First-principles data

The band of the O-H stretch of weakly hydrogen-bonded OH bonded to Al (one mode per cell) at the reacting site after the step O-H* + HfCl4 → O-HfCl3* + HCl on hydroxylated α-Al₂O₃(11̄02) (4.1 terminal OH/nm², 4.1 bridging OH/nm²) (cell area 1.2 nm²) was studied in PBEsol (remark: the product may have lower forms), where its average bond length for the stretching mode equals 0.972 Å.
Within rev-vdW-DF2, the band of the O-H stretch of weakly hydrogen-bonded OH bonded to Ga (one mode per cell) at the reacting site before the step O-H* + O-SiH2(NHtBu)* → (O)2SiH2* + tBuNH2 (earlier: SiH2(NHtBu)2 binds at O-H and loses NHtBu as tBuNH2) on amorphous InGaZnO₄ surface model (OH coverage = 6.9 nm⁻²) (cell area 1.2 nm²) (remark: one small patch, and a learned potential made the glass) is found to have an average bond length for the stretching mode of 0.972 Å.
Within r2SCAN+rVV10, the band of the Si-O stretch of OH bonded to Si (mixed with the motion of the slab's own bonds; the lower in wavenumber of 2 such; 2 modes per cell) at the reacting site before the step O-HfCl3* + O → O-HfOCl2* + Cl (earlier: HfCl4 binds at O-H and loses Cl as HCl) on α-cristobalite SiO2(101) with 4.9 single silanols per nm² (1.6 nm² cell) is found to have an average bond length for the stretching mode of 1.631 Å, an axial component of the bond's Cartesian interatomic force constant of 25.9 eV/Å² and a band composition (share of the assigned motion) of 65 %.
The band of the Ti-Cl stretch of Cl bonded to Mo and Ti (one mode per cell) at the reacting site before the step TiCl2* → TiCl* + Cl* (earlier: TiCl4 dissociates at its bond to Cl, then the fragment gives Cl to the face) on pristine Mo(110) (cell area 1.1 nm²) was studied in r2SCAN+rVV10, where its average bond length for the stretching mode equals 2.318 Å, its axial component of the bond's Cartesian interatomic force constant equals 7.8 eV/Å² and its band composition (share of the assigned motion) equals 67 %.
Within r2SCAN+rVV10, the band of the Si-H stretch of SiH bonded to three Si (one mode per cell) beside the reacting site before the step Si2H6(g) → SiH3* + SiH3* (at two bonded surface atoms (bare Si and bare Ge)) on otherwise hydrogen-covered silicon (110) face (cell area 1.3 nm²) is found to have an average bond length for the stretching mode of 1.496 Å and an axial component of the bond's Cartesian interatomic force constant of 15.7 eV/Å².
Within r2SCAN+rVV10, the band of the symmetric C-H stretch of CH3 bonded to Si (3 modes per cell) at the reacting site after the step O-H* + SiMe3(NMe2) → O-SiMe3* + HNMe2 on TiN(111) with a full layer of O on the sites of the next N layer and H on one O in three (cell area 0.9 nm²) (remark: an idealized termination; the product may have lower forms) is found to have an average bond length for the stretching mode of 1.094 Å and an axial component of the bond's Cartesian interatomic force constant of 30.0 eV/Å².
Within PBEsol, the band of the antisymmetric N-H stretch of NH2 bonded to Hf (the lower in wavenumber of 2 such; one mode per cell) at the reacting site before the step N-HfCl(NH2)2* + NH3 → N-Hf(NH2)3* + HCl (earlier: HfCl4 binds at N-H and loses Cl as HCl, then NH3 replaces the grafted group's Cl with NH2, releasing HCl (twice)) on β-Si₃N₄(0001) with surface densities of 6.0 nm⁻² for NH₂ and 6.0 nm⁻² for NH (cell area 1.5 nm²) is found to have an average bond length for the stretching mode of 1.029 Å.
The band of the Ru-C stretch of C bonded to Ni, O and Ru (mixed with the motion of the slab's own bonds; skeletal bend at Ni bonded to three C and three Ru; 2 modes per cell) at the reacting site after the step Ni(CO)4 → Ni(CO)3* + CO* on pristine Ru(0001) (cell area 1.0 nm²) was studied in PBEsol (remark: the product may have lower forms), where its average bond length for the stretching mode equals 1.940 Å.
The band of the Al-O stretch of OH bonded to Al and Hf (one mode per cell) at the reacting site after the step O-H* + Hf(NMe2)4 → O-Hf(NMe2)3* + HNMe2 on AlN(10-10), with one OH on each top Al and one H on each top N (0.9 nm² cell) was studied in rev-vdW-DF2 (remark: the product may have lower forms), where its average bond length for the stretching mode equals 1.770 Å.
The band of the antisymmetric C-H stretch of CH3 bonded to Si (2 modes per cell) at the reacting site after the step SiH3CH3(g) → SiH2CH3* + H* (at the two atoms of one dimer (bare Si and bare Si)) on clean Si₀.₂₅Ge₀.₇₅(001)-2×1 (cell area 2.5 nm²) was studied in r2SCAN+rVV10 (remark: the product may have lower forms), where its average bond length for the stretching mode equals 1.094 Å and its axial component of the bond's Cartesian interatomic force constant equals 30.2 eV/Å².
The band of the antisymmetric C-H stretch of CH3 bonded to Si (6 modes per cell) at the reacting site after the step SiMe3(NMe2) → SiMe3* + NMe2* on clean InAs(110) slab (cell area 1.6 nm²) was studied in r2SCAN+rVV10 (remark: the product may have lower forms), where its average bond length for the stretching mode equals 1.095 Å and its axial component of the bond's Cartesian interatomic force constant equals 29.9 eV/Å².
The band of the W-F stretch of F bonded to Mo and W (mixed with the antisymmetric Mo-F stretch of F bonded to Mo and W; 3 modes per cell) at the reacting site after the step MoF6 → MoF5* + F* on bare W(110) (1.1 nm² cell) was studied in r2SCAN+rVV10 (remark: the product may have lower forms), where its average bond length for the stretching mode equals 2.110 Å, its axial component of the bond's Cartesian interatomic force constant equals 6.7 eV/Å² and its band composition (share of the assigned motion) equals 61 %.
Within PBEsol, the band of the Hf-O stretch of O bonded to Hf and two La (one mode per cell) at the reacting site after the step HfCl4 → HfCl3* + Cl* on clean hexagonal La₂O₃(0001) (cell area 1.2 nm²) (remark: other bonds also changed, which the equation doesn't show; the product may have lower forms) is found to have an average bond length for the stretching mode of 1.911 Å.
Within rev-vdW-DF2, the band of the C-H stretch of CH bonded to two C and Co (5 modes per cell) at the reacting site after the step CoCp(CO)2 → Co(C5H5)(CO)* + CO* on pristine Ir(111) (cell area 1.0 nm²) (remark: the product may have lower forms) is found to have an average bond length for the stretching mode of 1.089 Å.
Within r2SCAN+rVV10, the band of the Zr-O stretch of OH bonded to Hf and Zr (mixed with the bend of OH bonded to Hf and Zr; one mode per cell) at the reacting site after the step O-H* + ZrCl4 → O-ZrCl3* + HCl on hydroxylated (1̄11) surface of monoclinic HfO₂ with 2.3 terminal OH/nm² and 2.3 bridging OH/nm² (cell area 1.3 nm²) (remark: the product may have lower forms) is found to have an average bond length for the stretching mode of 2.071 Å and an axial component of the bond's Cartesian interatomic force constant of 10.0 eV/Å².
The band of the symmetric Rh-O stretch of O bonded to three Rh (one mode per cell) at the reacting site after the step OMe* → O* + CH3* (earlier: OMe is adsorbed alone) on bare Rh(111) (1.0 nm² cell) was studied in r2SCAN+rVV10 (remark: the product may have lower forms), where its average bond length for the stretching mode equals 1.985 Å and its axial component of the bond's Cartesian interatomic force constant equals 8.6 eV/Å².
Within rev-vdW-DF2, the band of the symmetric C-H stretch of CH3 bonded to N (6 modes per cell) at the reacting site after the step Ge-H* + Hf(NMe2)4 → Ge-Hf(NMe2)3* + HNMe2 on fully H-covered Ge(111) surface (one terminal H per first-layer Ge) (cell area 1.2 nm²) (remark: the product may have lower forms) is found to have an average bond length for the stretching mode of 1.109 Å.